When a (11-20)-oriented surface of TaWMo2P4 in P3m1, no. 156 (8.1 Å thick) is calculated with r2SCAN meta-GGA, the E_surf is 2.6 J/m^2.